Simulation summary

Crystal & Symmetry & Case & Theory & Remark & Result \\
\hline
cubic Mg₃CdTe₄ & P4̄3m, #215 & Ti substitutional on Mg (Ti_Mg), ordered alloy, elemental reference states for all atomic chemical potentials & rev-vdW-DF2 with HSE06 band edges & not checked against measurements & formation energy (E_F = E_g/2) 1.59 eV; energetically most favorable charge state, Fermi level halfway between VBM and CBM 1 e \\
Ta(NH₂)₂Br₃ + NH₃ → Ta(NH₂)₃Br₂ + HBr (gas-phase protonolysis) & - & - & ωB97X-D3(BJ) & - & entropy change from separated reactants to the transition state on the singlet potential energy surface at 298 K and 1 bar -152.3 J/(mol K); ZPE contribution to ΔH‡ relative to the separated reactants on the singlet surface -5.6 kJ/mol \\